{"formula": "AcBO₃", "sg": "R3m", "xc": "r2SCAN", "bulk modulus B0 [GPa]": 84}
{"formula": "Na₁₂MgTe₃F₈", "sg": "I4̄3m", "xc": "r2SCAN", "bulk modulus B0 [GPa]": 34}
{"formula": "Tl₂I₄O₃", "sg": "Cm", "case": "spin-restricted", "xc": "r²SCAN+rVV10", "bulk modulus B0 [GPa]": 17}
{"formula": "BaAl2SeI6", "sg": "P1", "xc": "r²SCAN+rVV10", "bulk modulus B0 [GPa]": 8}